DFT results

DFT-PBEsol run on K2Pb2AsSb (P3m1) finished: ΘD (elastic) = 150.4 K
DFT-r2SCAN run on Ba3RhC3N3 (0001) surface (#176), 5.7 Å thick film finished: mean nearest-neighbor separation = 1.768 angstrom, z_max − z_min of the slab's atomic positions = 2.879 angstrom, shortest interatomic distance = 1.229 angstrom
DFT-r2SCAN run on LiAuC2 (11-20) surface (#187), 16.9 Å thick film finished: electron affinity χ = 4.80 eV
OFR2 run on CaNi4AsP2 (#123) finished: density of states N(E) averaged over approximately EF ± 0.4 eV = 0.647 states/eV per atom
DFT (LDA) run on MgNi2Al (110) surface (#225), 10.3 Å thick film (remark: doubtful: it includes the strain energy of another functional's geometry) finished: E_surf = 1.86 J/m²
rev-vdW-DF2 run on Np2O2IBr (#74) finished: formation energy = -2.35 eV/atom
DFT-r2SCAN run on GaAsS3Se (#1), neutral v_As center, 36-site supercell finished: average nearest-neighbor outward relaxation at the defect site = -0.524 angstrom, maximum atomic displacement in the host lattice = 1.065 angstrom
DFT-HSE06 run on PbSn4S5 (100) surface (#79), 13.7 Å thick film finished: electron affinity χ = 3.28 eV